r2SCAN with HSE06 band edges gives Mg vacancy in calcium ferrite-type MgAl2O4 (space group Pnma) (remark: further charges may be stable) a transition level ε(+2/0) measured from the VBM of 0.85 eV, a transition level ε(+2/0) measured down from the CBM of 6.29 eV, a transition level ε(-1/-2) measured from the VBM of 1.79 eV and a transition level ε(-1/-2) measured down from the CBM of 5.34 eV.
DFT-r2SCAN predicts that the (110) surface plane of Al8Ni2Ca (space group Pbam) (3 Al termination above Al and, on the other side, Al termination above Al) has a mean surface excess energy per unit area of 1.18 J/m2 and an average tensile surface stress (τ11 + τ22)/2 of 1.7 N/m.
r2SCAN+rVV10 gives the (001) surface plane of C9H10AgNO3 (space group P21) (H termination above H and C) a specific surface energy of 0.12 J/m2.
DFT-r2SCAN predicts that the (001) surface plane of Pd2SrSb2 (space group P4/nmm) (half a plane of Sr termination above Sb) has an electron work function of 2.28 eV.
DFT-r2SCAN gives a neutral Cu-site vacancy in ZnCu2Ni (space group P4/mmm) (Cu-rich growth conditions) an E_f (unrelaxed) of 1.26 eV and a change in net magnetic moment of 0.0 μ_B.
r2SCAN with HSE06 band edges gives Ga on As's site in wurtzite GaAs (space group P63mc) a transition level ε(0/-1) measured from the VBM of 0.15 eV, a transition level ε(0/-1) measured down from the CBM of 1.19 eV, a transition level ε(-1/-2) measured from the VBM of 0.72 eV and a transition level ε(-1/-2) measured down from the CBM of 0.63 eV.
DFT-r2SCAN predicts that W10O29 (space group P2/m) has a magnetic moment of 0.00 μ_B/atom.
r2SCAN+rVV10 gives a neutral S-site vacancy in 1T-zirconium disulfide (S-rich growth conditions) a defect formation enthalpy ΔHf of 3.59 eV.
r2SCAN with HSE06 band edges gives Ho on the Mg site in Be2MgS3 (space group Cc) (remark: further charges may be stable) a ZPL position for hole capture by a center of charge 0 of 3.40 eV, a lattice reorganization energy λ (h⁺ capture, initial q = 0) of 0.57 eV, an average vibrational quantum for hole capture by a center of charge 0 of 41 meV, a lower limit of the Huang-Rhys parameter for hole capture at q = 0 of 14.0, a classical hole capture barrier (q = 0) of 3.52 eV and a luminescence band maximum for radiative capture of a hole by the defect with charge 0 of 2.83 eV.
DFT-r2SCAN predicts that a neutral Cu-site vacancy in wurtzite-stannite copper zinc silicon sulfide (Cu-rich growth conditions) has an E_f (unrelaxed) of 0.68 eV.
DFT-r2SCAN gives the (100) surface of ZrGeO4 (space group I41/amd) (ending in O over ZrGeO2, from the bulk band edges) a conduction band minimum below the vacuum level of 3.01 eV.
DFT-r2SCAN gives a disordered solid solution of Ni3Si0.25Ge0.75 (space group Pm-3m) an average volume per atom of 10.9 Å3/atom.
r2SCAN+rVV10 with HSE06 band edges predicts that a Sb-site vacancy in AlZnSbTe (space group R3m) (defect formation energy minimized over growth conditions) (remark: further charges may be stable) has a formation energy in the +3 charge state with the Fermi level at the valence band maximum of 2.48 eV, a formation energy in the +2 charge state with the Fermi level at the valence band maximum of 2.72 eV, a formation energy in the +1 charge state with the Fermi level at the valence band maximum of 2.50 eV, a formation energy in the 0 charge state with the Fermi level at the valence band maximum of 3.16 eV, a formation energy in the -1 charge state with the Fermi level at the valence band maximum of 3.93 eV and a formation energy in the -2 charge state with the Fermi level at the valence band maximum of 5.34 eV.
r2SCAN with HSE06 band edges predicts that a Zn-site vacancy in pyroxene ZnCaGe2O6 has an emission bandwidth at 300 K for electron capture by a center of charge -1 of 0.68 eV.
DFT-r2SCAN gives the (0001) surface plane of Ni4LaB (space group P6/mmm) (LaNi2 termination above 3 Ni and, on the other side, 3 Ni termination above LaB2) a mean surface excess energy per unit area of 1.67 J/m2 and an average tensile surface stress (τ11 + τ22)/2 of 1.2 N/m.
r2SCAN+rVV10 predicts that the (001) surface plane of In4As3Te (space group I-42m) (2 In termination above 2 As and, on the other side, AsTe termination above 2 In) has a mean surface excess energy per unit area of 0.58 J/m2 and an average tensile surface stress (τ11 + τ22)/2 of 1.8 N/m.
r2SCAN with HSE06 band edges gives a Ta interstitial in γ-tantalum oxynitride (defect formation energy minimized over growth conditions) (remark: further charges may be stable) a formation energy in the +5 charge state with the Fermi level at the valence band maximum of -8.78 eV, a formation energy in the +4 charge state with the Fermi level at the valence band maximum of -6.32 eV, a formation energy in the +3 charge state with the Fermi level at the valence band maximum of -4.01 eV, a formation energy in the +2 charge state with the Fermi level at the valence band maximum of -1.10 eV and a formation energy in the +1 charge state with the Fermi level at the valence band maximum of 1.90 eV.
r2SCAN with HSE06 band edges predicts that S on O's site in K3VO3S (space group P21/m) (site 2e at 0.69 0.25 0.52) (remark: further charges may be stable) has a zero-phonon transition energy for electron capture by the q = +1 defect of 3.53 eV, an E_rel (e⁻ capture at q = +1) of 0.84 eV, a mean phonon energy Eph for capture of an electron by the +1 charge state of 40 meV, a S (Huang–Rhys, lower bound) for e⁻ capture at q = +1 of 21.0, a classical barrier height Eb for radiationless electron capture at defect charge +1 of 2.16 eV and an emission peak energy for radiative electron capture in charge state +1 of 2.69 eV.
DFT-r2SCAN gives the (111) surface plane of τ-boride Al3Co20B6 (Co termination above Co6Al) an electron work function of 4.78 eV.
DFT-r2SCAN gives the (100) surface plane of thoreaulite (Ta2SnO6) (half a plane of Sn termination above O, from the bulk band edges) a conduction band minimum below the vacuum level of 2.80 eV.
r2SCAN with HSE06 band edges predicts that a Sc-site vacancy in ScCoSm2O6 (space group P21/c) has a no. of unpaired electrons for defect charge -2 of 1 and a no. of unpaired electrons for defect charge -3 of 0.00.
DD-RSH-CAM gives S vacancy in Rb6InP3S14 (space group C2/c) (site 8f at 0.04 0.48 0.13) (remark: further charges may be stable; From another starting structure this defect rearranged the whole cell, so a lower form exists, its energies are upper limits, and its levels may be wrong) a transition level ε(0/-2) measured from the VBM of 3.40 eV and a transition level ε(0/-2) measured down from the CBM of 0.80 eV.
DFT-r2SCAN gives the (210) surface plane of SnAl4O7 (space group Pmn21) (AlO3 termination above Al) a theoretical surface band gap of 3.28 eV.
DFT-r2SCAN predicts that the (001) surface plane of tetragonal copper chromite (space group I41/amd) (half a plane of Cu termination above Cr2O4, from the bulk band edges) has a conduction band minimum below the vacuum level of 4.64 eV.